Compound & System & Method & Remark & Fermi contact coupling A$_{iso}$ of ¹⁷O [MHz] & Smallest-magnitude ¹⁷O A-tensor principal component [MHz] & Principal value of A(¹⁷O) with the second-largest magnitude [MHz] & Oxygen-17 principal hyperfine parameter A of largest magnitude [MHz] \\
\hline
low-density a-InGaZnO$_{4}$ (ρ = 5.24 g/cm³) & O atom (neighbours Ga at 1.86 Å (which has 4 O), Ga at 1.87 Å (3 O), Ga at 2.04 Å (4 O); 2.04 Å from the defect) at an O vacancy holding one H (charge 0; as H on metal; the missing O was bonded to 2 Ga and 1 Zn; nearest metals Ga at 1.7 Å, Zn at 2.0 Å, Ga at 2.3 Å, Zn at 3.0 Å and Zn at 3.4 Å) & HSE06 on r2SCAN geometries & not checked against measurements; a learned potential made the glass; it may ionize in a larger cell; this form is never the stable one in HSE06 & -49.1 & -36.3 & -36.8 & -74.3 \\